Calculated properties

We ran GGA-PBEsol on the (11-20) facet of YInTeSe (R3m, #160) (6.3 Å thick film) and found that its mean distance to the nearest neighbour is 2.834 Å, its distance between the film's outermost nuclei is 5.204 Å and its shortest distance between two atoms is 2.725 Å.
We ran GGA-PBEsol on the (110) facet of Na2Se3 (Cmc21, #36) (17.3 Å thick film) and found that its mean distance to the nearest neighbour is 2.652 Å, its distance between the film's outermost nuclei is 16.75 Å and its shortest distance between two atoms is 2.384 Å.
When the (11-20) facet of ordered Zr0.5Ti0.5N (R-3m, #166) (4.7 Å thick film) is calculated with GGA-PBEsol, the mean distance to the nearest neighbour is 2.100 Å, the distance between the film's outermost nuclei is 3.018 Å and the shortest distance between two atoms is 2.020 Å.
We ran GGA-PBE on the (100) facet of In2Ga3N2As3 (Imm2, #44) (5.8 Å thick film) and found that its mean distance to the nearest neighbour is 2.279 Å, its distance between the film's outermost nuclei is 4.813 Å and its shortest distance between two atoms is 1.957 Å.
When the (10-10) facet of omega-phase Ti (6.6 Å thick film) is calculated with GGA-PBE, the mean distance to the nearest neighbour is 2.593 Å, the distance between the film's outermost nuclei is 4.897 Å and the shortest distance between two atoms is 2.534 Å.
When a (001) thin film of Pd (thickness ≈ 10 Å, Cu substituted for the outermost Pd) is calculated with GGA-PBEsol, the mean distance to the nearest neighbour is 2.595 Å, the height between the outermost atoms is 7.301 Å and the distance from a replaced site to the nearest atom of the rest of the film is 2.559 Å.
We ran GGA-PBE on the (001) facet of TiCr2Si6 (C222, #21) (12.7 Å thick film) (remark: doubtful) and found that its mean distance to the nearest neighbour is 2.459 Å, its distance between the film's outermost nuclei is 10.84 Å and its shortest distance between two atoms is 2.363 Å.
When the (110) facet of B2 CoFe (Pm-3m, #221) (5.9 Å thick film) is calculated with GGA-PBEsol, the mean distance to the nearest neighbour is 2.399 Å, the distance between the film's outermost nuclei is 4.009 Å and the shortest distance between two atoms is 2.364 Å.
When the (10-10) facet of wurtzite InAs (14.9 Å thick film) is calculated with GGA-PBEsol, the mean distance to the nearest neighbour is 2.613 Å, the distance between the film's outermost nuclei is 13.00 Å and the shortest distance between two atoms is 2.552 Å.
When the (11-20) facet of ordered TaAs0.5P0.5 (P-6m2, #187) (10.0 Å thick film) is calculated with GGA-PBEsol, the mean distance to the nearest neighbour is 2.503 Å, the distance between the film's outermost nuclei is 8.815 Å and the shortest distance between two atoms is 2.439 Å.
When the (100) facet of Cd3SSe2 (Imm2, #44) (6.5 Å thick film) is calculated with r²SCAN, the mean distance to the nearest neighbour is 2.540 Å, the distance between the film's outermost nuclei is 4.663 Å and the shortest distance between two atoms is 2.472 Å.
We ran GGA-PBE on the (10-11) facet of ilmenite LiNbO3 (8.7 Å thick film) and found that its mean distance to the nearest neighbour is 1.890 Å, its distance between the film's outermost nuclei is 8.041 Å and its shortest distance between two atoms is 1.769 Å.
We ran GGA-PBEsol on the (010) surface of MgZn3O4 (Amm2) (11.7 Å film) (remark: doubtful: the cell's symmetry or starting geometry may have kept it from a lower structure) and found that its mean distance to the nearest neighbour is 1.906 Å, its distance between the film's outermost nuclei is 10.76 Å and its shortest distance between two atoms is 1.846 Å.
We ran GGA-PBE on the (10-10) facet of NbReSi (P-62m, #189) (17.9 Å thick film) and found that its mean distance to the nearest neighbour is 2.528 Å, its distance between the film's outermost nuclei is 16.23 Å and its shortest distance between two atoms is 2.364 Å.
We ran GGA-PBE on the (110) facet of HfTaC2 (P4/mmm, #123) (4.6 Å thick film) and found that its mean distance to the nearest neighbour is 2.211 Å, its distance between the film's outermost nuclei is 2.315 Å and its shortest distance between two atoms is 2.146 Å.
We ran GGA-PBE on the (010) facet of PbGeO4 (Cmmm, #65) (6.9 Å thick film) and found that its mean distance to the nearest neighbour is 1.990 Å, its distance between the film's outermost nuclei is 6.173 Å and its shortest distance between two atoms is 1.883 Å.